| crystal | symmetry | theory | c44 [GPa] | Poisson's ratio from the Hill-averaged bulk and shear moduli | longitudinal sound speed in the polycrystalline material [km/s] | polycrystalline transverse sound velocity [km/s] | Debye characteristic temperature from elastic data [K] |
|---|---|---|---|---|---|---|---|
| BaLaTe2F | P4/nmm | PET-MAD-S 1.6+D3(BJ) (machine-learned potential) | 19.83 | 0.258 | 3.591 | 2.052 | 212.5 |